Calculated properties

At the PBE level, TiTaNi4 (F-43m, #216) shows a mean atomic volume of 12.8 Å³ per atom.
At the r2SCAN level, PbBi2TiO6 (R32, #155) (6 GPa) shows a mean atomic volume of 15.3 Å³ per atom.
At the LDA level, NaLiCu2Se2 (P4mm, #99) shows a mean atomic volume of 16.5 Å³ per atom.
At the PBE+U level, NaCuFeF6 (P321, #150) shows a mean atomic volume of 13.0 Å³ per atom.
According to PBEsol, In4AlNP4 (R3m, #160) has a mean atomic volume of 22.3 Å³ per atom.
According to PBEsol, ScGaN2 (R-3m, #166) has a mean atomic volume of 10.3 Å³ per atom.
According to PBEsol, FeCoSn2 (P6/mmm) has a mean atomic volume of 16.8 Å³ per atom.
At the PET-OMAD-S (machine-learned potential) level, CsSnCl2Br perovskite (P4/mmm, #123) (biaxial ε_∥ = +2%, (001) plane) shows a mean atomic volume of 36.2 Å³ per atom.